Calculations on a slab model of the (110) surface of Al<sub>5</sub>IrFe<sub>4</sub> (t ≈ 8 Å, outermost Al atoms replaced with In) with PBEsol yield a mean distance to the nearest neighbour of 2.521 Å, a height between the outermost atoms of 7.939 Å and a distance from a replaced site to the nearest atom of the rest of the film of 2.642 Å.

Calculations on the (010) surface of CaV2O6 (space group C2/c) (9.8 Å film) with HSE06 yield a mean distance to the nearest neighbour of 1.724 Å, a distance between the film's outermost nuclei of 9.778 Å and a shortest distance between two atoms of 1.566 Å.

Calculations on the SnAgMg (110) surface (space group F-43m, no. 216) (13.7 Å thick layer) with r2SCAN yield a mean distance to the nearest neighbour of 2.771 Å, a distance between the film's outermost nuclei of 11.65 Å and a shortest distance between two atoms of 2.736 Å.

With r2SCAN, we obtain for the Ti<sub>3</sub>Sc (001) surface (space group Pmmn, no. 59) (15.7 Å thick layer) a mean distance to the nearest neighbour of 2.854 Å, a distance between the film's outermost nuclei of 14.46 Å and a shortest distance between two atoms of 2.767 Å.